Computed values

compound & case & functional & remark & result \\
\hline
gaseous ZrBr3⁻ & triplet, anion of: zirconium tribromide & ωB97X-D3(BJ) & a ground state's spin is unsure & length of the shortest bond between central Zr and ligand Br 2.571 Å; longest Zr–Br distance from the central atom to a ligand 2.604 Å; smallest Br–Zr–Br bond angle 109 deg; widest Br–Zr–Br angle 131 deg \\
gaseous [ZrBr4]2 & - & PBE0-D3(BJ) & - & closest Zr-Br separation between the central atom and its ligands 2.452 Å; longest Zr–Br distance from central atom to ligand 2.786 Å; IAO atomic charge at the Zr centre 1.06 e; net Bader charge on the Zr center 2.23 e; M···M distance (M = central atom) 4.129 Å \\